PBEsol gives CdHg2S6Zn3 [Pmm2, orthorhombic] (remark: without LO-TO splitting) a maximum zone-center phonon frequency (no LO-TO splitting) of 310 cm^-1. HSE12+SOC gives AuNi2Sn [P4/mmm] (remark: without LO-TO splitting) a maximum zone-center phonon frequency (no LO-TO splitting) of 217 cm^-1. r2SCAN gives BaB2SnO6 [R-3] (-0.5% biaxial strain in the (0001) plane) (remark: without LO-TO splitting) a maximum zone-center phonon frequency (no LO-TO splitting) of 1246 cm^-1. HSE06+D3 predicts that At2HY [P63/mmc, hexagonal] (remark: without LO-TO splitting) has a maximum zone-center phonon frequency (no LO-TO splitting) of 846 cm^-1. PET-OMAD-S (machine-learned potential) predicts that AlTa8 [I4/mmm, tetragonal] (remark: without LO-TO splitting) has a maximum zone-center phonon frequency (no LO-TO splitting) of 311 cm^-1. PET-OMAD-S (machine-learned potential) predicts that AsBaBrMg [P4/nmm, tetragonal] ((110) biaxial strain, ε = -1%) (remark: without LO-TO splitting) has a maximum zone-center phonon frequency (no LO-TO splitting) of 270 cm^-1. PBEsol gives CdMgPtSb [F-43m, cubic] (remark: without LO-TO splitting) a maximum zone-center phonon frequency (no LO-TO splitting) of 192 cm^-1. MACE-MPA-0 (machine-learned potential) predicts that BaO6Ta2 [P4/mmm, tetragonal] (cell parameters taken from SrTa2O6) (remark: without LO-TO splitting) has a maximum zone-center phonon frequency (no LO-TO splitting) of 942 cm^-1. MACE-MPA-0 (machine-learned potential) predicts that AlGa3NSb3 [Cm, monoclinic] (remark: without LO-TO splitting) has a maximum zone-center phonon frequency (no LO-TO splitting) of 563 cm^-1. PBEsol gives Ta2WRu [F-43m] (remark: without LO-TO splitting) a maximum zone-center phonon frequency (no LO-TO splitting) of 197 cm^-1. PET-OMAD-S (machine-learned potential) gives GeSi4Sn [P3m1, trigonal] (remark: without LO-TO splitting) a maximum zone-center phonon frequency (no LO-TO splitting) of 458 cm^-1. SevenNet-0 (machine-learned potential) gives AlSc3Si2 [Immm, orthorhombic] (remark: without LO-TO splitting) a maximum zone-center phonon frequency (no LO-TO splitting) of 314 cm^-1. PBEsol predicts that CeSnO4 [P4/mmm] (remark: without LO-TO splitting) has a maximum zone-center phonon frequency (no LO-TO splitting) of 599 cm^-1. PET-OMat-S (machine-learned potential) predicts that As2K3Na6P [Immm, orthorhombic] ((010) biaxial strain, ε = +3%) (remark: without LO-TO splitting) has a maximum zone-center phonon frequency (no LO-TO splitting) of 195 cm^-1. r2SCAN predicts that AgAu2In2Ni [P-4m2, tetragonal] (remark: without LO-TO splitting) has a maximum zone-center phonon frequency (no LO-TO splitting) of 172 cm^-1. PBEsol predicts that LaNi [R-3m] (remark: without LO-TO splitting) has a maximum zone-center phonon frequency (no LO-TO splitting) of 255 cm^-1. PBEsol gives Be2N3SbSi2 [C2, monoclinic] (remark: without LO-TO splitting) a maximum zone-center phonon frequency (no LO-TO splitting) of 953 cm^-1. PET-OMat-S (machine-learned potential) predicts that AlCuNiZr [F-43m, cubic] (remark: without LO-TO splitting) has a maximum zone-center phonon frequency (no LO-TO splitting) of 268 cm^-1. HSE06 gives Ti3Os [Immm] (remark: without LO-TO splitting) a maximum zone-center phonon frequency (no LO-TO splitting) of 291 cm^-1. GFN1-xTB (tight binding) predicts that C6Ge5W [C222, orthorhombic] (at 12 gigapascals) (remark: without LO-TO splitting) has a maximum zone-center phonon frequency (no LO-TO splitting) of 756 cm^-1. r2SCAN gives MgS3Se2Zn4 [R3m, rhombohedral] (remark: without LO-TO splitting) a maximum zone-center phonon frequency (no LO-TO splitting) of 385 cm^-1. PBEsol gives Al2FeIr2PdTi2 [P-4m2, tetragonal] (remark: without LO-TO splitting) a maximum zone-center phonon frequency (no LO-TO splitting) of 357 cm^-1. PET-OMat-S (machine-learned potential) predicts that Al4As3In3P4 [R3m, rhombohedral] (cell parameters taken from In3Al4P4Sb3) (remark: without LO-TO splitting) has a maximum zone-center phonon frequency (no LO-TO splitting) of 378 cm^-1. PBEsol predicts that F3KLi2 [Immm, orthorhombic] ((010) biaxial strain, ε = +0.8%) (remark: without LO-TO splitting) has a maximum zone-center phonon frequency (no LO-TO splitting) of 457 cm^-1.